First-principles data

Formula; Case; Functional; Remark; Result
an adlayer of atomic Ni on Al-terminated NiAl(100); 1.0 nm² cell; rev-vdW-DF2; not checked against measurements; "mean formation energy per adsorbate (1.0 per nm², against Ni(s)) -0.21 eV; mean formation energy per adsorbate (10.0 per nm², against Ni(s)) -0.29 eV; mean formation energy per adsorbate (12.1 per nm², against Ni(s)) -0.27 eV; mean formation energy per adsorbate (23.1 per nm², against Ni(s)) -0.02 eV"
adlayer of RuCp on Al/Ru-terminated RuAl(110); 1.01 nm² cell; r²SCAN+rVV10//rev-vdW-DF2; "not checked against measurements; the slab's lower magnetic state isn't used"; "mean formation energy per adsorbate (1.0 per nm², against Ru(s), CH4(g) and H2(g)) 5.46 eV; mean formation energy per adsorbate (2.0 per nm², against Ru(s), CH4(g) and H2(g)) 5.51 eV; mean formation energy per adsorbate (3.0 per nm², against Ru(s), CH4(g) and H2(g)) 5.61 eV; mean formation energy per adsorbate (3.9 per nm², against Ru(s), CH4(g) and H2(g)) 5.58 eV"
rhodium (100) substrate carrying an adsorbed layer of atomic fluorine; 1.16 nm² cell; r²SCAN+rVV10//rev-vdW-DF2; -; "mean formation energy per adsorbate (17.2 per nm², against F2(g)) -2.43 eV; mean formation energy per adsorbate (18.1 per nm², against F2(g)) -2.30 eV"
adlayer of hfac on Al/Cu-terminated θ-CuAl2(101); 1.88 nm² cell, hfac: hexafluoroacetylacetonate; rev-vdW-DF2; "not checked against measurements; the surface itself rearranges"; "mean formation energy per adsorbate (0.5 per nm², against H2O(g), CH4(g), HF(g) and H2(g)) 7.54 eV; mean formation energy per adsorbate (2.1 per nm², against H2O(g), CH4(g), HF(g) and H2(g)) 7.72 eV; mean formation energy per adsorbate (2.7 per nm², against H2O(g), CH4(g), HF(g) and H2(g)) 7.86 eV"
adlayer of dmap on Al/Cu-terminated η2-CuAl(001) (axes b < c < a); 1.48 nm² cell, dmap: 1-dimethylamino-2-propoxide; r²SCAN+rVV10//rev-vdW-DF2; "not checked against measurements; lies above a mixture of thinner and denser layers in rev-vdW-DF2"; mean formation energy per adsorbate (3.4 per nm², against CH4(g), H2O(g), NH3(g) and H2(g)) 3.37 eV
CH3CH(CH2)CH3 adlayer on Al-terminated D0₂₃ ZrAl3(110); 1.47 nm² cell; optB88-vdW//rev-vdW-DF2; not checked against measurements; "mean formation energy per adsorbate (0.7 per nm², against CH4(g) and H2(g)) 1.93 eV; mean formation energy per adsorbate (1.4 per nm², against CH4(g) and H2(g)) 1.92 eV; mean formation energy per adsorbate (2.0 per nm², against CH4(g) and H2(g)) 1.88 eV; mean formation energy per adsorbate (2.7 per nm², against CH4(g) and H2(g)) 1.89 eV; mean formation energy per adsorbate (3.4 per nm², against CH4(g) and H2(g)) 1.88 eV; mean formation energy per adsorbate (4.1 per nm², against CH4(g) and H2(g)) 1.88 eV"
iridium (100) substrate carrying an adsorbed layer of atomic nitrogen; 1.19 nm² cell; rev-vdW-DF2; lies above a mixture of thinner and denser layers in rev-vdW-DF2; mean formation energy per adsorbate (3.4 per nm², against N2(g)) -0.19 eV